Simulation summary

* InNbO4 in P2/c, Si substituting for In, 1 in 4: mTASK total spin moment per cell 1 μB, highest spin moment of any atom 0.747 μB
* Te6VZr2, point defect Vac_Te⁰ (next to 2 V and 1 Zr) in a sheet, 27-atom host supercell: TM (remark: doubtful) total spin moment per cell 5.92 μB
* PdO2F2 in P-1, neutral F vacancy (site 2 of 2), 30-atom cell: r²SCAN+rVV10 total spin moment per cell 1 μB, highest spin moment of any atom 0.164 μB
* silica in P6322, point defect Ir_Si, on 1 of 12 sublattice sites: LAK total spin moment per cell 1 μB, highest spin moment of any atom 0.635 μB